## bare Cu(111), surface Cu atom (bonded to 9 Cu, and to Sb of the adsorbate; level with the adsorbate-free surface's top heavy atom; one of 3 alike) beside reacted SbBr3 (split into Sb (on Cu) and 3 × Br (on Cu)), coverage 1.14 per nm²
r²SCAN ΔSCF on r²SCAN+rVV10 geometries results
remark: its lab check passed, but had no case like this; other products may be lower
binding energy of the Cu 2p3/2 photoemission line (zero at the Fermi level, calibrated using one measured line): 932.89 eV
ΔEB(Cu 2p3/2) relative to the substrate line: 0.09 eV
initial-state contribution to the substrate-referenced copper 2p3/2 binding-energy shift: 0.14 eV
final-state (screening) contribution to the Cu 2p3/2 binding energy shift from the substrate line: -0.05 eV